Within r2SCAN+rVV10, a freestanding HfO2 membrane with (001) faces and 6 cation layers, derived from the monoclinic P21/c polymorph (NH groups replacing surface oxygen one for one, 2 per 26 Å² on each face) (remark: not checked against measurements; sensitive to the arrangement of H; the k-mesh can miss a band edge) is found to have an EA (bulk band edge, mean of both faces) of 1.27 eV. a slab model of the orthorhombic Pbcn Hf0.5Zr0.5O2 (100) surface (free-standing, 6 cation layers) (Miller indices referred to a 4.9 × 5.7 × 5.2 Å cell, alternating Hf and Zr planes, clean surface) was studied in one-shot HSE06 on r2SCAN+rVV10 orbitals and geometries (remark: not checked against measurements; the k-mesh can miss a band edge), where its EA (bulk band edge, mean of both faces) equals 2.28 eV. Within one-shot HSE06 on r2SCAN+rVV10 orbitals and geometries, a free-standing (11-20)-cut membrane of corundum-structured Al2O3 (R-3c) comprising 6 cationic layers (+2% biaxially strained bare slab, indexed to a 4.8 × 4.8 × 13.0 Å cell) (remark: not checked against measurements; the k-mesh can miss a band edge) is found to have an EA (bulk band edge, mean of both faces) of 1.73 eV. the 3-cation-layer free-standing (10-10) slab of hexagonal wurtzite ZnO (P63mc) (zero adsorbate coverage) was studied in r2SCAN+rVV10 (remark: not checked against measurements; the k-mesh can miss a band edge), where its EA (bulk band edge, mean of both faces) equals 5.20 eV. Within one-shot HSE06 on r2SCAN+rVV10 orbitals and geometries, an unsupported MgO(100) film (NaCl structure, Fm-3m, 8 cation layers) ((2×2) surface cell, 1 extra O in peroxide form per face per 35 Å²) (remark: not checked against measurements; the k-mesh can miss a band edge) is found to have an EA (bulk band edge, mean of both faces) of 0.65 eV. Within r2SCAN+rVV10, a free-standing (201) film of 8 cation layers cut from antipolar orthorhombic (Pbca) ZrO2 (indexed on a 10.1 × 5.3 × 5.1 Å cell, bare) (remark: not checked against measurements; the k-mesh can miss a band edge) is found to have an EA (bulk band edge, mean of both faces) of 2.06 eV. Within r2SCAN+rVV10, a free-standing β-Ga2O3 (100) slab (C2/m phase) with 6 cation layers (+2% biaxially strained bare slab, indexed to a 12.2 × 3.0 × 5.8 Å cell) (remark: not checked against measurements; the k-mesh can miss a band edge) is found to have an EA (bulk band edge, mean of both faces) of 4.44 eV. Within HSE06 on r2SCAN+rVV10 geometries, a free-standing (10-10) film of 4 cation layers cut from wurtzite (P63mc) GaN (bare) (remark: not checked against measurements; the k-mesh can miss a band edge) is found to have an EA (bulk band edge, mean of both faces) of 3.29 eV.